Simulation summary

With HSE06 at r2SCAN's lattice, we obtain for C on O's site next to C on O's site in β-Ga2O3 (space group C2/m) (charge -2, at a 3-fold site of O, Ci but nearly C2h symmetry) a bond length C-C (at the defect) of 1.573 Å.

Calculations on C on O's site next to C on O's site in monoclinic HfO2 (space group P21/c) (charge +2, at a 3-fold site of O, C1 symmetry) with HSE06 at r2SCAN's lattice yield a bond length C-C (at the defect) of 1.242 Å.

Calculations on C on the Si site adjacent to interstitial C in 4H-SiC (space group P63mc) (polytype 4H, total charge Q = +1, local symmetry Cs) with RPBE at r2SCAN's lattice yield a bond length C-C (the shortest at the defect) of 1.407 Å.

Calculations on O-site C adjacent to O-site C in HfZrO4 (space group Pc) (polar o-phase, alternating Hf/Zr (001) layers, q = 0, 4-coordinate O site, defect point group C1) with HSE06 at r2SCAN's lattice yield a bond length C-C (at the defect) of 1.360 Å.

Calculations on C on O's site next to C on O's site in monoclinic ZrO2 (space group P21/c) (charge +4, at a 3-fold site of O, C1 symmetry) with HSE06 at r2SCAN's lattice yield a bond length C-C (at the defect) of 1.338 Å.

With HSE06 at r2SCAN's lattice, we obtain for O-site C adjacent to O-site C in α-quartz SiO2 (q = -1, point group C1) a bond length C-C (at the defect) of 1.490 Å.